Simulation summary

Formula, Space group, System, Functional, Remark, Defect formation enthalpy ΔHf [eV]
V4Cr, R-3m, "neutral Cr vacancy, 35-atom cell, V-rich", r²SCAN+rVV10, -, 2.79
ordered Sn₀.₆Ge₀.₃Si₀.₁, Cm, "neutral V_{Sn} (site 3 of 6), 30 atoms per supercell, pure elements as reference", DFT-r2SCAN, -, 1.52
CsLiZrF6, P312, "neutral He interstitial, 27-atom cell, from the pure elements", DFT-PBEsol, -, 0.08
Pd6Ag2Ge, P-62m, "neutral Ge-on-Ag antisite, 27-atom cell, from the pure elements", DFT-PBEsol, -, -1.53
MoIr₅Al₄, P4/mmm, "neutral Al_{Mo}, 40 atoms per supercell, pure elements as reference", PET-OMat-S (machine-learned potential), -, -0.11
InTeI, C2/m, "neutral Te_{I}, 36 atoms per supercell, pure elements as reference", rev-vdW-DF2, doubtful: it includes the strain energy of another functional's geometry, 1.90
Cd3Zn4S7, Cm, "neutral S interstitial, 28-atom cell, from the pure elements", DFT (LDA), doubtful: it includes the strain energy of another functional's geometry, 1.02
Hf3Co, Cmcm, "neutral Hf vacancy (14-fold site), 24-atom cell, Co-rich", DFT-HSE06, doubtful: it includes the strain energy of another functional's geometry, 2.88
Sc₃HfAl₈, Cm, "neutral V_{Sc} (next to 12 Al, 1 Hf and 3 Sc), 36 atoms per supercell, pure elements as reference", DFT-HSE06, doubtful: it includes the strain energy of another functional's geometry, 2.85
TaMoCuAl₈, Cm, "neutral Cu_{Al} (next to 7 Al, 3 Cu and 2 Mo), 33 atoms per supercell, pure elements as reference", DFT-r2SCAN, -, 0.43
Mg₃Hf₃Zr, P6₃/m, "neutral Zr_{Mg}, 28 atoms per supercell, pure elements as reference", DFT-HSE06, doubtful: it includes the strain energy of another functional's geometry, -0.07
Au2In2BiSb, P-4m2, "neutral In vacancy (site 1 of 2), 24-atom cell, from the pure elements", SCAN+rVV10, -, 1.09
K₂BaTa₃O₉, P3̄m1, "neutral Baᵢ, 30 atoms per supercell, pure elements as reference", DFT-HSE06, doubtful: it includes the strain energy of another functional's geometry, 5.38
TiTaCo₂Al₄, P4mm, "neutral Ti_{Ta}, 32 atoms per supercell, pure elements as reference", DFT-PBEsol, -, -0.49
ordered GaP₀.₅As₀.₅, P2₁/m, "neutral V_{Ga} (next to 1 As, 1 Ga and 2 P), 32 atoms per supercell, pure elements as reference", PET-OMat-S (machine-learned potential), -, 2.17
Mg₂Ag₃Cd₃, P6̄m2, "neutral Ag_{Mg} (site 2 of 2), 24 atoms per supercell, pure elements as reference", r²SCAN+D3(BJ), doubtful: it includes the strain energy of another functional's geometry, 0.40